First-principles data

* clean Ru(0001), reaction RuO4 → RuO3* + O* at a full inhibitor layer of (dimethylamino)trimethylsilane (bound by SiMe3(NMe2) → SiC5H14N* + ½ H2; 1.9 per nm²), less one molecule per cell,, 1.57 nm² cell: r2SCAN+rVV10 (remark: not checked against measurements; an unconfirmed saddle) apparent barrier (transition state vs. separated reactants) -5.63 eV, ΔE‡ shift of the TS level by the inhibitor (inhibited − uninhibited, best site on each) -0.37 eV